Calculated properties

Q: What does r2SCAN meta-GGA give for ScCuSn in F-43m?
A: The bulk modulus is 94 GPa.

Q: What does DFT (PBEsol) give for LaIr2CdBi2 in P-4m2?
A: The bulk modulus is 100 GPa.

Task: estimate the derived from AMSET without the carriers' screening of phonons (r2SCAN's bands fitted to HSE06's, with spin-orbit coupling), and from the phonons' Boltzmann equation (r2SCAN+rVV10) result for Sr3SnI2 in Fddd.
Answer: peak figure of merit with electrons at 900 K for the lattice scaled from 300 K 1.94

Q: What does r2SCAN meta-GGA give for GdMgRuB6 in Pbam?
A: The formation energy is -0.6 eV/atom.

Task: estimate the r2SCAN meta-GGA result for Cs4BiSb3 in P-1.
Answer: density 4.71 g/cm³, energy above competing phases 0 meV/atom and cohesive energy 2.18 eV/atom

Q: What does r2SCAN meta-GGA give for iron dicarbide (FeC2) in P-6m2?
A: The bulk modulus is 327 GPa.

Task: estimate the r2SCANh result for Bi4Ti3O12 in Aea2.
Answer: electronic permittivity 5.84, lowest optical vibration at Γ -47 cm⁻¹ and highest vibration at Γ, with the longitudinal shift 866 cm⁻¹

Q: What does DD-RSH-CAM with spin-orbit coupling give for NaSbTe2 in Fd-3m?
A: The calculated excess of the least direct gap over the band gap by DD-RSH-CAM is 0.15 eV.

Task: estimate the r2SCAN meta-GGA result for NiBeAs in F-43m.
Answer: volume 13 Å³/atom

Q: What does r2SCAN+rVV10 give for NiSiSe in Pca21?
A: The bulk modulus is 126 GPa.

Task: estimate the r2SCAN meta-GGA result for Ho6RuO12 in R-3 (remark: 4f moments left out; the magnetic order is undecided).
Answer: largest atomic moment 1.11 μB, magnetisation 0.09 T and lead of parallel spins over the best other order 1 meV per magnetic atom

Q: What does r2SCAN meta-GGA give for Co3Be4B2 in P-62m?
A: The formation energy is -0.2 eV/atom.